Simulation summary

## AgGa₃Sr (I4mm)
DFT-r2SCAN results
reflectance (450 nm): 51 %
reflectance (550 nm): 58 %
reflectance (633 nm): 64 %
reflectance (650 nm): 66 %

## Pd₂SbY₅ (I4/mcm)
DFT-r2SCAN results
electrons outside the atoms per formula unit: 0.26

## GePtSn (F4̄3m)
DFT-r2SCAN results
wavelength (dip in reflectance): 620 nm
reflectance (dip in reflectance): 52 %

## IrTiZn (P3̄m1), 193Ir Mössbauer spectrum
DFT-r2SCAN results
isomer shift against Ir metal (Ir): 1.49 mm/s

## Hf₂N₃Nb (C2/m)
DFT-r2SCAN results
field gradient Vzz (Nb): -0.62 ×10²¹ V/m²
field gradient's asymmetry (Nb): 0.64
quadrupole coupling size (Nb): 4.83 MHz
highest NQR line (Nb): 0.778 MHz

## La5Ir3In2 (I213)
DFT-r2SCAN results
states at the Fermi level per eV per atom of its element (La 5d): 1.13
states at the Fermi level per eV per atom of its element (La 4f): 0.14
states at the Fermi level per eV per atom of its element (Ir 5d): 0.44
states at the Fermi level per eV per atom of its element (In 5s): 0.042
states at the Fermi level per eV per atom of its element (In 5p): 0.89

## lutetium carbodiimide (R32)
DFT-r2SCAN results
bulk over shear modulus: 3.13
longitudinal sound speed: 5.22 km/s
transverse sound speed: 2.47 km/s
mean sound speed: 2.78 km/s
Debye temperature: 334 K
minimum lattice thermal conductivity: 0.92 W/(m K)

## MnFe3Ir12 (P4/mmm)
DFT-r2SCAN results
formation energy: -0.12 eV/atom

## InMg₂SiSr (I4mm)
DFT-r2SCAN results
formation energy: -0.39 eV/atom

## AgAl₂Y (R3̄m)
DFT-r2SCAN results
remark: metallic, and in good metals electrons carry most of the heat
bulk over shear modulus: 1.71
longitudinal sound speed: 5.51 km/s
transverse sound speed: 3.16 km/s
mean sound speed: 3.51 km/s
Debye temperature: 388 K
minimum lattice thermal conductivity: 0.91 W/(m K)

## gamma-zirconium monohydride
DFT-r2SCAN results
plasma frequency: 3.91 eV
rms Fermi velocity: 4.22 ×10⁵ m/s
resistivity times mean free path: 14.2 ×10⁻¹⁶ Ω m²
lowest plasma frequency: 3.19 eV
highest plasma frequency: 5.07 eV
resistivity times mean free path along best axis: 8.83 ×10⁻¹⁶ Ω m²

## LaNi2 (P6/mmm)
DFT-r2SCAN results
colour CIELAB (L*): 81
colour CIELAB (a*): -2
colour CIELAB (b*): 1
colour CIELAB (C*): 2

## AsLiNiO₄ (Imma)
r2SCAN+U results
energy above hull: 2 meV/atom
density: 5.03 g/cm³

## YAl2 (P63/mmc)
DFT-r2SCAN results
electrons per atom (filled shells, Y 4d): 2.2
band centre from the Fermi level (filled shells, Y 4d): -1.80 eV
electrons per atom (filled shells, Al 3p): 2.2
band centre from the Fermi level (filled shells, Al 3p): -3.05 eV

## ClHMnO (Pnma)
r2SCAN+U+rVV10 results
net magnetic moment: 0.00 μB/atom

## MnMoTa₄ (P4/mmm)
DFT-r2SCAN results
states at Fermi level with spin-orbit coupling: 0.59 per eV per atom

## Ge₄N₃Sc₁₀ (I4/mmm)
DFT-r2SCAN results
shear modulus: 74.2 GPa
Young's modulus: 183 GPa
Poisson ratio: 0.23
density: 4.44 g/cm³
hydrostatic bulk modulus: 113 GPa
universal anisotropy index: 0.19

## TlMn3Br8 (R-3m)
r2SCAN+U+rVV10 results
band centre from the Fermi level (filled shells, Br 4p): -3.16 eV

## Ni₇Pt₃ (Pmm2)
DFT-r2SCAN results
mean Bader charge (Ni): 0.15 e
mean Bader charge (Pt): -0.35 e

## Ag₂La₃Sn (Cmmm)
DFT-r2SCAN results
states at Fermi level with spin-orbit coupling: 0.83 per eV per atom

## BeS₅Zn₄ (I4̄m2)
DFT-r2SCAN results
electron density of states mass: 0.24 m_e
effective density of conduction states at 300 K: 3e+18 per cm³
distance to the next conduction band: 0.37 eV
hole mass: 0.72 m_e
hole density of states mass: 1.5 m_e
effective density of valence states at 300 K: 4.6e+19 per cm³

## CaY2Ni9 (R-3m)
DFT-r2SCAN results
electrons per atom (filled shells, Y 4d): 2.4
band centre from the Fermi level (filled shells, Y 4d): -2.61 eV
electrons per atom (filled shells, Ni 3d): 8.9
band centre from the Fermi level (filled shells, Ni 3d): -1.93 eV

## AgCa₃Si₃ (C2/m)
DFT-r2SCAN results
formation energy: -0.55 eV/atom

## Ca₂LiScTe₄ (P2/m)
r2SCAN+rVV10 results
field gradient Vzz (Li): 0.023 ×10²¹ V/m²
field gradient's asymmetry (Li): 0.16
quadrupole coupling size (Li): 0.023 MHz
highest NQR line (Li): 0.011 MHz
field gradient Vzz (Sc): -1.82 ×10²¹ V/m²
field gradient's asymmetry (Sc): 0.07

## C₇Mo₂Sc₅ (Cmmm)
DFT-r2SCAN results
mean Bader charge (Sc): 1.67 e
mean Bader charge (Mo): 0.85 e
mean Bader charge (C): -1.44 e

## ordered Sc₂Mg₀.₅Zn₀.₅Ir (R3̄m)
DFT-r2SCAN results
states at Fermi level with spin-orbit coupling: 0.61 per eV per atom
cohesive energy with spin-orbit coupling: 4.70 eV/atom

## Ba2SrBiO6 (P21/c)
DFT-r2SCAN results
magnetisation: 0.067 T
spin polarisation at Fermi level: -100 %

## Br₁₂MgMn₅ (C2/m)
r2SCAN+U+rVV10 results
electrons per atom (filled shells, Mn 3d): 5.2
band centre from the valence band top (filled shells, Mn 3d): -3.30 eV
electrons per atom (filled shells, Br 4p): 5.6
band centre from the valence band top (filled shells, Br 4p): -2.27 eV

## BiNiY₄ (P2₁/m)
DFT-r2SCAN results
resistivity times mean free path along worst axis: 49.3 ×10⁻¹⁶ Ω m²
spin polarisation of current: 16 %

## C₁₈H₁₆BNO₄ (Cc)
r2SCAN+rVV10 results
hole mass (along [10−1]): 21 m_e

## CoIn₄Sr (Pmma)
DFT-r2SCAN results
elastic constant (C44): 44.0 GPa
elastic constant (C55): 30.5 GPa
elastic constant (C66): 43.6 GPa

## barium cobalt vanadate (I4₁/acd)
r2SCAN+U results
mean Bader basin volume (Ba): 22.6 Å³
mean Bader basin volume (Co): 8.9 Å³
mean Bader basin volume (V): 7.4 Å³
mean Bader basin volume (O): 13.5 Å³